Computed values

## AlInGa6Te4Se4 (P1, triclinic)
B3LYP results
remark: doubtful: it includes the strain energy of another functional's geometry
InGa3Te2Se2–AlGa3Te2Se2 mixing energy (Cm endmembers as reference): -0.379 meV/atom